compound & space group & case & theory & surface energy [J/m2] \\
\hline
KNbTe$_2$ & No. 194 & (10-14)-oriented surface & r²SCAN & 0.4 \\
Sc$_2$ReTc$_3$ & No. 194 & (10-11)-oriented surface & r²SCAN & 2.5 \\